Computed values

| crystal | system | theory | remark | standard Gibbs energy change at 25 °C [kJ/mol] |
|---|---|---|---|---|
| aqueous conversion of [Cu(NH2OH)3(H2O)3]²⁺ (octahedral, doublet, ligand bound by 1 O on N and 2 amine N, protonated at O on N ×2 and amine N) to [Cu(NH2OH)3(H2O)2]²⁺ (square pyramidal, doublet, ligand bound by 2 O on N and 1 amine N, protonated at O on N and amine N ×2) | balanced by liquid water; ligand, in any protonation state: hydroxylamine | r²SCAN-D4/SMD//B3LYP-D4 with no outer waters | not checked against measurements | 2.9 |
| aqueous conversion of [Ce(C5HF6O2)(H2O)6]²⁺ (square antiprismatic, doublet, ligand bound by 2 carbonyl O) to [Ce(C5HF6O2)(H2O)7]²⁺ (capped square antiprismatic, doublet, ligand bound by 2 carbonyl O) | balanced by liquid water; ligand, in any protonation state: hexafluoroacetylacetonate | ωB97M-V/SMD//B3LYP-D4 with 12 explicit outer waters and a learned potential's vibrations | not checked against measurements; unsure by about 10 kJ/mol | 20.0 |
| aqueous conversion of [Ge(C2H2O3)(OH)3]⁻ (trigonal bipyramidal, singlet, ligand bound by 1 alcohol O and 1 carboxyl O) to [Ge(C2H3O3)(OH)4]⁻ (trigonal bipyramidal, singlet, ligand bound by 1 carboxyl O, protonated at alcohol O) | balanced by liquid water; ligand, in any protonation state: glycolate | ωB97M-V/SMD//B3LYP-D4 with no outer waters | not checked against measurements | 29.5 |
| aqueous conversion of [Ce(C3H2O4)3(H2O)2]³⁻ (distorted square antiprismatic, doublet, ligand bound by 6 carboxyl O) to [Ce(C3H2O4)3(H2O)]³⁻ (capped trigonal prismatic, doublet, ligand bound by 6 carboxyl O) | balanced by liquid water; ligand, in any protonation state: malonate | PBE0-D3(BJ)/SMD//B3LYP-D4 with no outer waters | not checked against measurements | -5.2 |
| aqueous conversion of [Pb(C2H7NO)(OH)]⁺ (distorted trigonal pyramidal, singlet, ligand bound by 1 alcohol OH and 1 amine N, protonated at coordinated alcohol O) to [Pb(C2H7NO)(OH)(H2O)]⁺ (trigonal pyramidal, singlet, ligand bound by 1 amine N, protonated at alcohol O) | balanced by liquid water; ligand, in any protonation state: ethanolamine | PBE0-D3(BJ)/SMD//B3LYP-D4 with no outer waters | not checked against measurements | 2.6 |
| the aqueous conversion of [Sn(C10H12N2O8)(H2O)2] (square antiprismatic, singlet, ligand bound by 2 amine N and 4 carboxyl O) to [Sn(C10H12N2O8)(H2O)] (pentagonal bipyramidal, singlet, ligand bound by 2 amine N and 4 carboxyl O) | balanced by liquid water; ligand, in any protonation state: ethylenediaminetetraacetate | ωB97M-V/SMD//B3LYP-D4 with 12 explicit outer waters and a learned potential's vibrations | not checked against measurements; unsure by about 10 kJ/mol | 6.0 |
| aqueous conversion of [Y(C2H4O7P2)(H2O)4]⁻ (capped trigonal prismatic, singlet, ligand bound by 3 phosphoryl O, protonated at alcohol O) to [Y(C2H5O7P2)(OH)(H2O)6]⁻ (dodecahedral, singlet, ligand bound by 1 phosphoryl O, protonated at alcohol O and phosphoryl O) | balanced by liquid water; ligand, in any protonation state: 1-hydroxyethane-1,1-diphosphonate | ωB97M-V/SMD//B3LYP-D4 with no outer waters | not checked against measurements | 44.4 |
| aqueous conversion of [La(C6H5O2)(H2O)8]²⁺ (tricapped trigonal prismatic, singlet, ligand bound by 1 phenolic O, protonated at phenolic O) to [La(C6H5O2)(H2O)7]²⁺ (square antiprismatic, singlet, ligand bound by 1 phenolic O, protonated at phenolic O) | balanced by liquid water; ligand, in any protonation state: catecholate | ωB97M-V/SMD//B3LYP-D4 with no outer waters | not checked against measurements | -5.9 |
| aqueous conversion of [CuF4(H2O)2]⁻ (octahedral, triplet) to [CuF4(H2O)]⁻ (square pyramidal, singlet) | balanced by liquid water | ωB97M-V/SMD//B3LYP-D4 with no outer waters | not checked against measurements | -1.7 |
| aqueous conversion of [Zr(C4H3O6)(OH)2(H2O)2]⁻ (distorted pentagonal bipyramidal, singlet, ligand bound by 1 alcohol O, 1 alcohol OH and 1 carboxyl O, protonated at coordinated alcohol O) to [Zr(C4H4O6)(OH)3]⁻ (octahedral, singlet, ligand bound by 1 alcohol OH and 2 carboxyl O, protonated at alcohol O and coordinated alcohol O) | balanced by liquid water; ligand, in any protonation state: L-tartrate | r²SCAN-D4/SMD//B3LYP-D4 with no outer waters | not checked against measurements | -15.7 |
| aqueous conversion of [Ce(C4H2O4)(H2O)8]⁺ (capped square antiprismatic, doublet, ligand bound by 1 carboxyl O) to [Ce(C4H2O4)(H2O)7]⁺ (dodecahedral, doublet, ligand bound by 1 carboxyl O) | balanced by liquid water; ligand, in any protonation state: maleate | ωB97M-V/SMD//B3LYP-D4 with no outer waters | not checked against measurements | -6.8 |
| aqueous conversion of [Fe(CH2N5)(OH)(H2O)4] (octahedral, quintet, ligand bound by 1 ring N) to [Fe(CH2N5)(OH)(H2O)3] (trigonal bipyramidal, quintet, ligand bound by 1 ring N) | balanced by liquid water; ligand, in any protonation state: 5-aminotetrazolate | ωB97M-V/SMD//B3LYP-D4 with 12 explicit outer waters and a learned potential's vibrations | not checked against measurements; unsure by about 10 kJ/mol | 0.0 |
| aqueous conversion of [Ta(C6H4O2)2(OH)2]⁻ (distorted octahedral, singlet, ligand bound by 4 phenolic O) to [Ta(C6H4O2)2(OH)2(H2O)]⁻ (pentagonal bipyramidal, singlet, ligand bound by 4 phenolic O) | balanced by liquid water; ligand, in any protonation state: catecholate | LC-ωPBE-D3(BJ)/SMD//B3LYP-D4 with no outer waters | not checked against measurements | 32.1 |
| aqueous conversion of [La(C6H5O7)(OH)(H2O)5]⁻ (square antiprismatic, singlet, ligand bound by 2 carboxyl O, protonated at alcohol O) to [La(C6H5O7)(OH)(H2O)4]⁻ (dodecahedral, singlet, ligand bound by 1 alcohol OH and 2 carboxyl O, protonated at coordinated alcohol O) | balanced by liquid water; ligand, in any protonation state: citrate | ωB97M-V/SMD//B3LYP-D4 with no outer waters | not checked against measurements | -6.8 |
| aqueous conversion of [MoO(C2H3O2)(OH)2(H2O)2] (distorted octahedral, doublet, ligand bound by 1 carboxyl O) to [MoO(C2H3O2)(OH)2(H2O)] (square pyramidal, doublet, ligand bound by 1 carboxyl O) | balanced by liquid water; ligand, in any protonation state: acetate | LC-ωPBE-D3(BJ)/SMD//B3LYP-D4 with no outer waters | not checked against measurements | -11.5 |
| aqueous conversion of [Ni(NH3)2(H2O)4]³⁺ (octahedral, doublet) to [Ni(NH3)2(H2O)4]³⁺ (octahedral, quartet) | - | LC-ωPBE-D3(BJ)/SMD//B3LYP-D4 with no outer waters | not checked against measurements | 94.3 |
| aqueous conversion of [Hf(C3H4O3)(OH)4]²⁻ (distorted octahedral, singlet, ligand bound by 1 alcohol O and 1 carboxyl O) to [Hf(C3H5O3)(OH)5]²⁻ (octahedral, singlet, ligand bound by 1 carboxyl O, protonated at alcohol O) | balanced by liquid water; ligand, in any protonation state: L-lactate | LC-ωPBE-D3(BJ)/SMD//B3LYP-D4 with no outer waters | not checked against measurements | 32.2 |
| aqueous conversion of [Sn(C6H4O7)(H2O)]²⁻ (distorted seesaw, singlet, ligand bound by 1 alcohol O and 2 carboxyl O) to [Sn(C6H4O7)]²⁻ (trigonal pyramidal, singlet, ligand bound by 1 alcohol O and 2 carboxyl O) | balanced by liquid water; ligand, in any protonation state: citrate | ωB97M-V/SMD//B3LYP-D4 with no outer waters | not checked against measurements | 13.6 |
| aqueous conversion of [Ce(C6H4O2)2(C6H5O2)(OH)]³⁻ (roughly octahedral, doublet, ligand bound by 5 phenolic O, protonated at phenolic O) to [Ce(C6H4O2)3]³⁻ (octahedral, doublet, ligand bound by 6 phenolic O) | balanced by liquid water; ligand, in any protonation state: catecholate | ωB97M-V/SMD//B3LYP-D4 with no outer waters | not checked against measurements | -4.8 |
| the aqueous conversion of [Ba(C3H2O4)(OH)(H2O)5]⁻ (distorted capped trigonal prismatic, singlet, ligand bound by 1 carboxyl O) to [Ba(C3H2O4)(OH)(H2O)3]⁻ (pentagonal bipyramidal, singlet, ligand bound by 3 carboxyl O) | balanced by liquid water; ligand, in any protonation state: malonate | PBE0-D3(BJ)/SMD//B3LYP-D4 with no outer waters | not checked against measurements | -1.0 |
| aqueous conversion of [Bi(C6H4O7)(H2O)3]⁻ (distorted pentagonal pyramidal, singlet, ligand bound by 1 alcohol O and 2 carboxyl O) to [Bi(C6H4O7)(H2O)2]⁻ (square pyramidal, singlet, ligand bound by 1 alcohol O and 2 carboxyl O) | balanced by liquid water; ligand, in any protonation state: citrate | r²SCAN-D4/SMD//B3LYP-D4 with no outer waters | not checked against measurements | -6.6 |
| aqueous conversion of [Cu(C5H10NO2S)(H2O)3]⁺ (octahedral, doublet, ligand bound by 1 amine N, 1 carboxyl O and 1 thioether S) to [Cu(C5H10NO2S)(H2O)2]⁺ (square pyramidal, doublet, ligand bound by 1 amine N, 1 carboxyl O and 1 thioether S) | balanced by liquid water; ligand, in any protonation state: L-methioninate | r²SCAN-D4/SMD//B3LYP-D4 with no outer waters | not checked against measurements | -2.2 |
| the aqueous conversion of [Ti(NO3)(H2O)5]²⁺ (pentagonal bipyramidal, doublet, ligand bound by 2 O) to [Ti(NO3)(H2O)7]²⁺ (square antiprismatic, doublet, ligand bound by 1 O) | balanced by liquid water; ligand, in any protonation state: nitrate | r²SCAN-D4/SMD//B3LYP-D4 with no outer waters | not checked against measurements | 43.7 |
| aqueous conversion of [As(H2PO4)2(OH)4]⁻ (octahedral, singlet, ligand bound by 2 phosphoryl O, protonated at phosphoryl O ×4) to [As(HPO4)(H2PO4)(OH)3]⁻ (trigonal bipyramidal, singlet, ligand bound by 2 phosphoryl O, protonated at phosphoryl O ×3) | balanced by liquid water; ligand, in any protonation state: phosphate | r²SCAN-D4/SMD//B3LYP-D4 with no outer waters | not checked against measurements | 21.8 |
| aqueous conversion of [Fe(C2H4NO2)2(H2O)2] (octahedral, quintet, ligand bound by 2 amine N and 2 carboxyl O) to [Fe(C2H4NO2)2(H2O)3] (octahedral, quintet, ligand bound by 2 amine N and 1 carboxyl O) | balanced by liquid water; ligand, in any protonation state: glycinate | ωB97M-V/SMD//B3LYP-D4 with no outer waters | not checked against measurements | 27.1 |
| aqueous conversion of [Hf(C6H4NO2)(OH)3(H2O)2] (capped octahedral, singlet, ligand bound by 1 carboxyl O and 1 ring N) to [Hf(C6H4NO2)(OH)3(H2O)] (octahedral, singlet, ligand bound by 1 carboxyl O and 1 ring N) | balanced by liquid water; ligand, in any protonation state: picolinate | ωB97M-V/SMD//B3LYP-D4 with 12 explicit outer waters and a learned potential's vibrations | not checked against measurements; unsure by about 10 kJ/mol | 4.0 |
| aqueous conversion of [SbBr(OH)2(H2O)] (seesaw, singlet) to [SbBr(OH)2(H2O)2] (square pyramidal, singlet) | balanced by liquid water | r²SCAN-D4/SMD//B3LYP-D4 with no outer waters | not checked against measurements | 11.2 |
| aqueous conversion of [Ti(C6H4O2)(H2O)4]⁺ (octahedral, doublet, ligand bound by 2 phenolic O) to [Ti(C6H5O2)(OH)(H2O)4]⁺ (octahedral, doublet, ligand bound by 1 phenolic O, protonated at phenolic O) | balanced by liquid water; ligand, in any protonation state: catecholate | LC-ωPBE-D3(BJ)/SMD//B3LYP-D4 with no outer waters | not checked against measurements | 12.5 |
| aqueous conversion of [Sb(H2PO4)2(OH)(H2O)] (seesaw, singlet, ligand bound by 2 phosphoryl O, protonated at phosphoryl O ×4) to [Sb(HPO4)(H2PO4)(H2O)2] (seesaw, singlet, ligand bound by 2 phosphoryl O, protonated at phosphoryl O ×3) | balanced by liquid water; ligand, in any protonation state: phosphate | PBE0-D3(BJ)/SMD//B3LYP-D4 with no outer waters | not checked against measurements | 4.8 |
| aqueous conversion of [TeF2(OH)3]⁻ (distorted square pyramidal, singlet) to [TeOF2(OH)]⁻ (seesaw, singlet) | balanced by liquid water | LC-ωPBE-D3(BJ)/SMD//B3LYP-D4 with no outer waters | not checked against measurements | -21.9 |
| aqueous conversion of [Ba(NH3)(H2O)8]²⁺ (capped square antiprismatic, singlet) to [Ba(NH3)(H2O)6]²⁺ (capped trigonal prismatic, singlet) | balanced by liquid water | r²SCAN-D4/SMD//B3LYP-D4 with no outer waters | not checked against measurements | 4.5 |